Calculated properties

When orthorhombic LaInO3 in Pnma is calculated with r2SCAN meta-GGA, the harmonic mean of the directional hole effective masses is 1.050 m0. When filled β-cristobalite-type TaCsN2 is calculated with optB88-vdW (remark: doubtful), the harmonic mean of the directional hole effective masses is 0.454 m0. When CaBaNH in P6_3mc, no. 186 (ε_[0001] = +2.4%, uniaxial) is calculated with TASK (remark: doubtful), the harmonic mean of the directional hole effective masses is 1.761 m0. We ran GGA-PBEsol on LiLu2OsO6 in P21/c (on the lattice of LiLa2OsO6) (remark: doubtful: the gap is so narrow that the bands may be inverted) and found that its harmonic mean of the directional hole effective masses is 2.263 m0. We ran GGA-PBEsol on ordered In0.5Al0.5Te in I-42d, no. 122 and found that its harmonic mean of the directional hole effective masses is 0.590 m0. We ran r²SCAN+rVV10 on C8H7SbSe2 in P2_1, no. 4 and found that its harmonic mean of the directional hole effective masses is 1.902 m0. When the silver copper fluoride Ag2CuF4 in Cmce, no. 64 (-0.5% (001) biaxial strain) is calculated with r2SCAN meta-GGA, the harmonic mean of the directional hole effective masses is 1.734 m0, the maximum site-projected spin moment is 0.714 Bohr magnetons, the E_strained − E_unstrained is 0.168 meV/atom and the half-trace of the in-plane stress tensor (compression negative) is -0.329 GPa. We ran GGA-PBEsol on the magnesium tin sulfide MgSn4S5 in I4/m, no. 87 and found that its harmonic mean of the directional hole effective masses is 0.235 m0. We ran HSE06 hybrid DFT on the rubidium barium tin selenide Rb2BaSn2Se4 in C2/m, no. 12 (remark: doubtful) and found that its harmonic mean of the directional hole effective masses is 0.600 m0. We ran PBEsol+D3(BJ) on CdSnO3 in R32 (on the lattice of ZnSnO3) and found that its harmonic mean of the directional hole effective masses is 1.258 m0. We ran r2SCAN meta-GGA on zircon lutetium vanadate (-3% (001) biaxial strain) (remark: doubtful) and found that its harmonic mean of the directional hole effective masses is 6.520 m0. We ran rMGGAC on CdPb3SSe3 in Immm (Imm2 order with 42% unlike pairs) and found that its harmonic mean of the directional hole effective masses is 0.130 m0 and its median optical transition energy is 3.620 eV. We ran GFN1-xTB (tight binding) on GeSi13 in Cm, no. 8 and found that its harmonic mean of the directional hole effective masses is 0.283 m0. When AlCsSe2O8 in P-3m1, no. 164 (8 GPa) is calculated with mTASK (remark: doubtful), the harmonic mean of the directional hole effective masses is 1.845 m0. When La2YIn3Se6 in C2/m is calculated with MVS, the harmonic mean of the directional hole effective masses is 0.297 m0. We ran rVV10 on C14H14I2N2OZn in P-1, no. 2 (remark: doubtful) and found that its harmonic mean of the directional hole effective masses is 1.932 m0.